Computed values

Sr3Ni2In3 (space group C2/m), (100) surface | the study of adsorption in BEEF-vdW (on RPBE's structures) | standard deviation of the hydrogen adsorption energy over the BEEF-vdW ensemble 0.11 eV | standard deviation of the oxygen adsorption energy over the BEEF-vdW ensemble 0.41 eV | BEEF-vdW ensemble uncertainty in the adsorption energy difference between H and O 0.32 eV
orthorhombic Ca2Rh3Ge5 (space group Ibam, orthorhombic), (101) slab, slab: large | the study of adsorption in BEEF-vdW (on RPBE's structures) | standard deviation of the hydrogen adsorption energy over the BEEF-vdW ensemble 0.08 eV | standard deviation of the sulfur adsorption energy over the BEEF-vdW ensemble 0.11 eV | BEEF-vdW ensemble uncertainty in the adsorption energy difference between H and S 0.14 eV
D019 Fe3Sn (space group P63/mmc, hexagonal), (10-10) slab | the study of adsorption in BEEF-vdW (on RPBE's structures) | standard deviation of the hydrogen adsorption energy over the BEEF-vdW ensemble 0.07 eV | standard deviation of the oxygen adsorption energy over the BEEF-vdW ensemble 0.22 eV | BEEF-vdW ensemble uncertainty in the adsorption energy difference between H and O 0.23 eV
CaNiAs2 (space group Cmcm), (001) surface | the study of adsorption in BEEF-vdW (on RPBE's structures) | standard deviation of the hydrogen adsorption energy over the BEEF-vdW ensemble 0.09 eV | standard deviation of the sulfur adsorption energy over the BEEF-vdW ensemble 0.17 eV | BEEF-vdW ensemble uncertainty in the adsorption energy difference between H and S 0.17 eV